1. gaseous RhCp(PMe3), name: (cyclopentadienyl)(trimethylphosphine)rhodium: ωB97M-V//ωB97X-D3(BJ) (remark: not checked against measurements) vertical photodetachment energy of the anion 0.98 eV
2. gaseous ZrMeCl, name: chloro(methyl)zirconium: r2SCAN-D4//ωB97X-D3(BJ) (remark: not checked against measurements) vertical photodetachment energy of the anion 0.98 eV
3. gaseous CF3CH=CF2, name: 1,1,3,3,3-pentafluoropropene: ωB97M-V//ωB97X-D3(BJ) (remark: not checked against measurements) vertical photodetachment energy of the anion 1.65 eV
4. gaseous CHFClI, name: chlorofluoroiodomethane: B2GP-PLYP-D3(BJ)//ωB97X-D3(BJ) (remark: not checked against measurements; not a one-electron transition, so may not be a spectrum's first strong band) VDE (anion optimizes to a loose complex of fragments) 3.36 eV
5. gaseous FeI2(CO)3, name: tricarbonyldiiodoiron: r2SCAN-D4//ωB97X-D3(BJ) (remark: not checked against measurements; the double hybrid and the other functionals disagree; probably a little low, as the bonds to iodine come out too short) vertical photodetachment energy of the anion 3.53 eV
6. gaseous Cu(nacnac)(NH3), name: ammine(N,N'-dimethyl-2,4-pentanediiminato)copper: r2SCAN-D4//ωB97X-D3(BJ) (remark: not checked against measurements; the ion is at best metastable) VDE (anion optimizes to a loose complex of fragments) 0.58 eV
7. gaseous CNMe, name: methyl isocyanide: CCSD(T)//ωB97X-D3(BJ) (remark: not checked against measurements; the ion is at best metastable) VDE (anion optimizes to a loose complex of fragments) 4.02 eV
8. gaseous CoF, name: cobalt monofluoride: ωB97M-V//ωB97X-D3(BJ) (remark: not checked against measurements; spin-contaminated) vertical photodetachment energy of the anion 1.50 eV